## silicon-I, Li_i–Zn_Si pair, charge -1, atom: Li with 1 Zn at 2.33 Å and 9 Si at 2.50 to 2.82 Å, part of the defect
PBEsol ΔSCF on r²SCAN geometries results
remark: such values missed their lab check, which had only other elements; one k-point can split like atoms by about 0.3 eV
Li 1s XPS chemical shift vs. interstitial Li (q = +1): -1.08 eV

## IGZO (space group P2/m, #10), Sn_In–Li_Zn pair, Ga and Zn ordered in rows, charge 0, on the In site with 6 O at 2.17 to 2.23 Å, atom: Li with 5 O at 1.96 to 2.42 Å, part of the defect
PBEsol ΔSCF on r²SCAN geometries results
remark: such values missed their lab check, which had only other elements
Li 1s XPS chemical shift vs. Li on the Zn site (q = -1): 0.33 eV

## alpha-quartz SiO2 (space group P3221), C on Si's site next to interstitial Li, charge +1, atom: Li with 4 O at 1.95 to 2.03 Å and 1 C at 2.50 Å, part of the defect
r²SCAN ΔSCF results
remark: such values missed their lab check, which had only other elements
Li 1s XPS chemical shift vs. interstitial Li (q = +1): 0.05 eV
initial-state Li 1s binding-energy shift with respect to the Li interstitial with charge +1: -0.01 eV
final-state relaxation contribution to the Li 1s BE shift (reference: Li interstitial at charge +1): 0.06 eV

## wurtzite ZnO (space group P63mc), F on O's site next to Li on Zn's site, charge 0, atom: Li with 3 O at 1.92 to 1.93 Å and 1 F at 2.12 Å, part of the defect
HSE06 ΔSCF on r²SCAN geometries results
remark: such values missed their lab check, which had only other elements
Li 1s XPS chemical shift vs. Li on the Zn site (q = -1): 0.95 eV